| formula | space group | method | result |
|---|---|---|---|
| Mo2IrB2 | Immm | DFT-r2SCAN | 4d-projected local density of states at the Fermi level per eV per molybdenum atom 0.74; 5d-projected local density of states at the Fermi level per eV per iridium atom 0.53; 2p-projected local density of states at the Fermi level per eV per boron atom 0.078 |
| NbFeB4 | Pbam | DFT-r2SCAN | 4d-projected local density of states at the Fermi level per eV per niobium atom 0.63; 3d-projected local density of states at the Fermi level per eV per iron atom 1.05; 2p-projected local density of states at the Fermi level per eV per boron atom 0.11 |
| AlRuIrO6 | P-31c | DFT-r2SCAN | 3p-projected local density of states at the Fermi level per eV per aluminum atom 0.018; 4d-projected local density of states at the Fermi level per eV per ruthenium atom 0.73; 5d-projected local density of states at the Fermi level per eV per iridium atom 1.31; 2p-projected local density of states at the Fermi level per eV per oxygen atom 0.25 |
| CuNiSe2 | P-1 | DFT-r2SCAN | 3d-projected local density of states at the Fermi level per eV per copper atom 0.18; 3d-projected local density of states at the Fermi level per eV per nickel atom 0.49; 4p-projected local density of states at the Fermi level per eV per selenium atom 0.36 |
| MnAmS3 | Pnma | DFT-r2SCAN | 3d-projected local density of states at the Fermi level per eV per manganese atom 0.26; 6d-projected local density of states at the Fermi level per eV per americium atom 0.11; 5f-projected local density of states at the Fermi level per eV per americium atom 1.32; 3p-projected local density of states at the Fermi level per eV per sulfur atom 0.25 |
| CrFeAl12 | Amm2 | DFT-r2SCAN | 3d-projected local density of states at the Fermi level per eV per chromium atom 0.84; 3d-projected local density of states at the Fermi level per eV per iron atom 0.51; 3p-projected local density of states at the Fermi level per eV per aluminum atom 0.15 |
| FeRu2Al3 | P4/mmm | DFT-r2SCAN | 3d-projected local density of states at the Fermi level per eV per iron atom 0.46; 4d-projected local density of states at the Fermi level per eV per ruthenium atom 0.43; 3p-projected local density of states at the Fermi level per eV per aluminum atom 0.14 |
| Hf5P2Te4 | R-3m | r2SCAN+rVV10 | 5d-projected local density of states at the Fermi level per eV per hafnium atom 0.41; 3p-projected local density of states at the Fermi level per eV per phosphorus atom 0.041; 5s-projected local density of states at the Fermi level per eV per tellurium atom 0.006; 5p-projected local density of states at the Fermi level per eV per tellurium atom 0.092 |
| Y4CuIn | C2/c | DFT-r2SCAN | 4d-projected local density of states at the Fermi level per eV per yttrium atom 0.86; 3d-projected local density of states at the Fermi level per eV per copper atom 0.089; 5s-projected local density of states at the Fermi level per eV per indium atom 0.026; 5p-projected local density of states at the Fermi level per eV per indium atom 0.38 |
| La8As3PTe4 | R-3m | r2SCAN+rVV10 | 5p-projected local density of states at the Fermi level per eV per tellurium atom 0.072 |
| Sc4PtZn3 | Pmmm | DFT-r2SCAN | 3d-projected local density of states at the Fermi level per eV per scandium atom 0.80; 5d-projected local density of states at the Fermi level per eV per platinum atom 0.12; 3d-projected local density of states at the Fermi level per eV per zinc atom 0.016 |
| Pt3Ga2Ge | P2_1/m | DFT-r2SCAN | 5d-projected local density of states at the Fermi level per eV per platinum atom 0.19; 4s-projected local density of states at the Fermi level per eV per gallium atom 0.055; 4p-projected local density of states at the Fermi level per eV per gallium atom 0.20; 4s-projected local density of states at the Fermi level per eV per germanium atom 0.067; 4p-projected local density of states at the Fermi level per eV per germanium atom 0.24 |
| Sc2MgPd4Al | R-3m | DFT-r2SCAN | 3d-projected local density of states at the Fermi level per eV per scandium atom 0.76; 4d-projected local density of states at the Fermi level per eV per palladium atom 0.21; 3p-projected local density of states at the Fermi level per eV per aluminum atom 0.67 |
| CaRh3C | Pm-3m | DFT-r2SCAN | 3d-projected local density of states at the Fermi level per eV per calcium atom 0.094; 4d-projected local density of states at the Fermi level per eV per rhodium atom 1.09; 2p-projected local density of states at the Fermi level per eV per carbon atom 0.043 |
| Mg14ZnGa | P-6m2 | DFT-r2SCAN | 3d-projected local density of states at the Fermi level per eV per zinc atom 0.005; 4s-projected local density of states at the Fermi level per eV per gallium atom 0.072; 4p-projected local density of states at the Fermi level per eV per gallium atom 0.51 |
| NiPd2Pt | P4/mmm | DFT-r2SCAN | 3d-projected local density of states at the Fermi level per eV per nickel atom 1.94; 4d-projected local density of states at the Fermi level per eV per palladium atom 1.03; 5d-projected local density of states at the Fermi level per eV per platinum atom 0.92 |
| Ti4Nb3Al | P4/mmm | DFT-r2SCAN | 3d-projected local density of states at the Fermi level per eV per titanium atom 0.93; 4d-projected local density of states at the Fermi level per eV per niobium atom 0.97; 3p-projected local density of states at the Fermi level per eV per aluminum atom 0.27 |
| LaCu2InGe | P4/nmm | DFT-r2SCAN | 4p-projected local density of states at the Fermi level per eV per germanium atom 0.36 |
| Cu5Ge | R32 | DFT-r2SCAN | 3d-projected local density of states at the Fermi level per eV per copper atom 0.098; 4s-projected local density of states at the Fermi level per eV per germanium atom 0.093; 4p-projected local density of states at the Fermi level per eV per germanium atom 0.35 |
| HfPd9Zn2 | P4/mmm | DFT-r2SCAN | 5d-projected local density of states at the Fermi level per eV per hafnium atom 0.47; 4d-projected local density of states at the Fermi level per eV per palladium atom 0.87; 3d-projected local density of states at the Fermi level per eV per zinc atom 0.014 |
| Zr2NbAl | Cmcm | DFT-r2SCAN | 4d-projected local density of states at the Fermi level per eV per zirconium atom 0.69; 4d-projected local density of states at the Fermi level per eV per niobium atom 1.00; 3p-projected local density of states at the Fermi level per eV per aluminum atom 0.38 |
| CrPd3H | Pm-3m | DFT-r2SCAN | 3d-projected local density of states at the Fermi level per eV per chromium atom 1.41; 4d-projected local density of states at the Fermi level per eV per palladium atom 0.39; 1s-projected local density of states at the Fermi level per eV per hydrogen atom 0.031 |
| Ni6GeSb | P4/mmm | DFT-r2SCAN | 3d-projected local density of states at the Fermi level per eV per nickel atom 0.48; 4s-projected local density of states at the Fermi level per eV per germanium atom 0.007; 4p-projected local density of states at the Fermi level per eV per germanium atom 0.24; 5s-projected local density of states at the Fermi level per eV per antimony atom 0.009; 5p-projected local density of states at the Fermi level per eV per antimony atom 0.36 |
| In7Bi | I4/mmm | DFT-r2SCAN | 5s-projected local density of states at the Fermi level per eV per indium atom 0.12; 5p-projected local density of states at the Fermi level per eV per indium atom 0.28; 6s-projected local density of states at the Fermi level per eV per bismuth atom 0.043; 6p-projected local density of states at the Fermi level per eV per bismuth atom 0.47 |
| FePd5Ag2 | I4/mmm | DFT-r2SCAN | 3d-projected local density of states at the Fermi level per eV per iron atom 0.41; 4d-projected local density of states at the Fermi level per eV per palladium atom 0.62; 4d-projected local density of states at the Fermi level per eV per silver atom 0.061 |
| Sr2Mg3Ag | R-3m | DFT-r2SCAN | 4d-projected local density of states at the Fermi level per eV per strontium atom 1.04; 4d-projected local density of states at the Fermi level per eV per silver atom 0.028 |
| SrAg2AlS4 | I222 | DFT-r2SCAN | 4d-projected local density of states at the Fermi level per eV per silver atom 0.36; 4d-projected local density of states at the Fermi level per eV per strontium atom 0.044; 3p-projected local density of states at the Fermi level per eV per aluminum atom 0.035; 3p-projected local density of states at the Fermi level per eV per sulfur atom 0.48 |
| RuRh3Pt4 | C2/m | DFT-r2SCAN | 4d-projected local density of states at the Fermi level per eV per ruthenium atom 1.65; 4d-projected local density of states at the Fermi level per eV per rhodium atom 1.54; 5d-projected local density of states at the Fermi level per eV per platinum atom 1.25 |
| Fe4AlGe | Pmc2_1 | DFT-r2SCAN | 3d-projected local density of states at the Fermi level per eV per iron atom 0.47; 3p-projected local density of states at the Fermi level per eV per aluminum atom 0.19; 4s-projected local density of states at the Fermi level per eV per germanium atom 0.033; 4p-projected local density of states at the Fermi level per eV per germanium atom 0.21 |
| CaMg7Cu5 | Imm2 | DFT-r2SCAN | 3d-projected local density of states at the Fermi level per eV per calcium atom 0.73; 3d-projected local density of states at the Fermi level per eV per copper atom 0.065 |
| Pd2ZrAl | P6_3/mmc | DFT-r2SCAN | 4d-projected local density of states at the Fermi level per eV per palladium atom 0.16; 4d-projected local density of states at the Fermi level per eV per zirconium atom 1.13; 3p-projected local density of states at the Fermi level per eV per aluminum atom 0.85 |
| PuCo2Si2 | I4/mmm | DFT-r2SCAN | 6d-projected local density of states at the Fermi level per eV per plutonium atom 0.20; 5f-projected local density of states at the Fermi level per eV per plutonium atom 0.70; 3d-projected local density of states at the Fermi level per eV per cobalt atom 0.17; 3p-projected local density of states at the Fermi level per eV per silicon atom 0.056 |